According to HSE06//r2SCAN+rVV10, a reconstructed, initially clean β-Ga2O3(010) slab with 2 Br substituted for each of 2.9 O atoms per nm² (1.37 nm² cell) (remark: a rebuilt layer, which a real surface needn't reach) has an E_VBM − E_vac for the upper half of the slab of -7.54 eV and a lowest unoccupied state in the upper half of the slab, referenced to the vacuum level of -3.76 eV.
According to DFT (r2SCAN), As on N's site next to P on N's site in wurtzite GaN (P63mc) (charge 0, atom: Ga with 2 N at 1.91 Å, 1 P at 2.20 Å and 1 As at 2.25 Å, 2.2 Å from the defect) has a ground-state q_Bader(Ga) of 1.21 e and a Bader charge difference Δq of Ga (defective minus pristine crystal) of -0.40 e.